{"compound": "a-SiO₂ (4.1 OH/nm²)", "system": "(1,3-cyclohexadiene)(p-cymene)ruthenium adsorbed on a full inhibitor layer of (dimethylamino)trimethylsilane (bound by SiMe3(NMe2) + H* → SiC3H9* + C2H7N; 2.8 per nm²), less one molecule per cell,, 1.45 nm² cell, gas at 10 Pa", "method": "transition-state theory on ωB97M-V//r2SCAN+rVV10", "remark": "not checked against measurements; one patch of a glass that a learned potential made; the slab has a lower form; with estimated vibrations", "lg θeq for molecular adsorption at 250 °C, with no reactions considered": -5.7}